Computed values

We ran transition-state theory on rev-vdW-DF2//r²SCAN+rVV10 on the reaction C2H6ClOSi* + H* → C2H7ClOSi at a full inhibitor layer of dichlorodimethylsilane (bound by SiMe2Cl2 + H* → SiC2H6Cl* + HCl; 2.8 per nm²) on a-SiO2 (4.1 OH/nm²) (in-plane cell area 1.45 nm²) (remark: r2SCAN+rVV10 missed its lab check on layers' densities and losses; one patch of a glass that a learned potential made; the loss may only thin the layer; the slab has a lower form) and found that its log₁₀ of the net reaction rate per surface site (s⁻¹) at 150 °C, side reactions ignored is -7.7, its log₁₀ of the net reaction rate per surface site (s⁻¹) at 250 °C, side reactions ignored is -3.8, its log₁₀ of the net reaction rate per surface site (s⁻¹) at 350 °C, side reactions ignored is -1.2 and its log₁₀ of the net reaction rate per surface site (s⁻¹) at 450 °C, side reactions ignored is 0.7.

When the reaction O-[C6H15Si]* + HfCp(NMe2)3 → O-Hf(C5H5)(NMe2)2* + [C6H15Si]NMe2 (HfCp(NMe2)3 = (cyclopentadienyl)tris(dimethylamido)hafnium) at a full inhibitor layer of butyl(dimethylamino)dimethylsilane (bound by SiMe2(nBu)(NMe2) + H* → SiC6H15* + C2H7N; 2.5 per nm²), less one molecule per cell, on a-HfO2 (6.7 OH/nm²) (at a gas pressure of 10 Pa, in a 1.19 nm² simulation cell) is calculated with transition-state theory on optB88-vdW//r²SCAN+rVV10 (remark: not checked against measurements; from a constrained structure, not a true saddle; one patch of a glass that a learned potential made; the final products' energy is unknown; with estimated vibrations), the log₁₀ of the net reaction rate per surface site (s⁻¹) at 150 °C, side reactions ignored is -37.7, the log₁₀ of the net reaction rate per surface site (s⁻¹) at 250 °C, side reactions ignored is -31.6 and the log₁₀ of the net reaction rate per surface site (s⁻¹) at 350 °C, side reactions ignored is -27.5.